Simulation summary

K2TcI6 (P21/c)
functional: r²SCAN+rVV10 and HSE06
electronic permittivity: 4.74
ionic permittivity: 2.46
refractive index: 2.18
birefringence: 0.005
reflectance below the gap: 0.137
electronic polarisability: 45.5 Å³ per formula unit